Simulation summary

compound & symmetry & system & theory & remark & result \\
\hline
La4GePTe2 & #74 & Imma ordering, 62% unlike pairs & SOGGA & doubtful: it includes the strain energy of another functional's geometry & energy relative to the P2/m order 21.55 meV/atom \\
InNi3 & #194 & biaxially strained by +4.5% in the (0001) plane & DFT-PBEsol & - & strain normal to the (0001) plane -3.380 % \\
Ti15In6Bi2As & Fmmm & - & r2SCAN+D3(BJ)+SOC & doubtful: it includes the strain energy of another functional's geometry & formation energy -0.3 eV per atom \\
Al3Sr3Si2SbO14 & #150 & - & DFT-PBEsol & without LO-TO splitting & highest zone-center phonon frequency 977 cm⁻¹ \\
AlGa2NiCu2Ti3 & #38 & - & SevenNet-0 (machine-learned potential) & - & bulk modulus 119 GPa \\
Mg3Pd4Al2 & P-3m1 & on the lattice of Mg3Pd4Hg2 & vdW-DF-cx & - & theoretical band gap 0.0 eV \\
Al6AuCuLa6Si4 & #189 & +4.5% biaxial strain in (0001), no Poisson relaxation & DFT (r2SCAN) & - & mean distance to the nearest neighbour 2.925 Å; shortest distance from Al to its first shell of neighbours 2.729 Å; longest distance from Al to its first shell of neighbours 3.052 Å \\
Ni3CoPd2Ir2Si4 & #25 & - & DFT (r2SCAN) & - & formation energy -0.5 eV per atom \\
Na2TlPTe4 & I-42m & - & hybrid DFT (HSE06) & - & volume 35 Å³ per atom \\
Ti4CoCu3 & I4mm & - & SevenNet-l3i5 (machine-learned potential) & - & lowest optical phonon at the zone centre (negative if imaginary) 50.01 cm⁻¹ \\
Co4WAl5 & #123 & - & vdW-DF3-opt1 & - & theoretical band gap 0.0 eV \\
AuPd2Lu2YMg3 & #38 & - & DFT-PBEsol & - & volume 21 Å³ per atom \\